Calculated properties

Hf2VW in Fm-3m by GGA-PBEsol → single-crystal elastic constant C12 124.6 GPa, single-crystal elastic constant C44 51.93 GPa, largest on-site spin moment 1.997 μB, Poisson's ratio (Voigt–Reuss–Hill average) 0.360, longitudinal sound velocity v_l (polycrystalline) 3.930 km/s, speed of sound (shear waves, polycrystal) 1.835 km/s
Cd3Zn3SeTe5 in P3m1, +2% uniaxial strain along [0001] by HSE (remark: without LO-TO splitting) → top zone-centre optical mode 212 cm-1
BaZrO3 in I4/mcm by r2SCAN+D3(BJ)-ATM → ε_s 49.8; vs lab value: BaZrO3 (Pm-3m): static permittivity = 40 (ceramic, at 7 GHz)
Be2PdO4 in Cmmm by DFT-LDA → m_h* (harmonic average over directions) 1.936 m₀
L12 CrNi3, -2% [001] uniaxial strain by LAK → magnetization M 1.08 μB/atom
Ba2HfSe4 in I4/mmm by DD-RSH-CAM → calculated minimum direct band gap 1.588 eV
ordered Cs1.5Rb0.5NaAs in P3m1 by GGA-PBEsol → calculated minimum direct band gap 0.362 eV
Au3Hg2 in I4/mmm by r²SCAN (remark: doubtful) → lattice parameter c 20.58 Å
IrRhCdPb in F-43m, lattice parameters set to IrRhCdGa values by r²SCAN → average DOS within approximately ±0.2 eV of the Fermi level 0.539 states/eV per atom, avg. Fermi velocity v_F 4.432 10⁵ m/s
Mo2Co3Ag in P-6m2 by HSE12 → magnetization M 1.30 μB/atom
HfCu3S4 in P-43m by PET-OMat-S (machine-learned potential) → volume per atom 21.6 Å^3/atom
palmierite-type Ba3V2O8, -0.75% [1-100] uniaxial strain by r²SCAN → minimum optical phonon frequency ω_min at the Γ point (imaginary modes negative) 41.26 cm-1, average high-frequency dielectric constant 3.686, long-wavelength index of refraction (isotropic average) 1.920
IrAl5 in Pmmm by GGA-PBEsol → average DOS within approximately ±0.2 eV of the Fermi level 0.364 states/eV per atom
MgScGa2 in P4/mmm by MS-B86bl (remark: doubtful) → avg. Fermi velocity v_F 7.457 10⁵ m/s
MgCd2SeTe2 in Imm2 by GGA-PBEsol → volume per atom 31.5 Å^3/atom
Mg3RhCu2 in P-3m1 by TASK → average DOS within approximately ±0.2 eV of the Fermi level 0.336 states/eV per atom